1. MoMn2Si (Fm-3m): LDA bulk modulus 301 GPa
2. CuIn2PSe2 (I-4m2): GGA-PBEsol bulk modulus 64 GPa